Computed values

At the AM05 level, Rh2MoWO10 (space group Pmm2, No. 25) (remark: doubtful: it includes the strain energy of another functional's geometry) shows a mixing energy relative to RhMoO5 and RhWO5 in the Pmma structure of -1.116 meV atom⁻¹.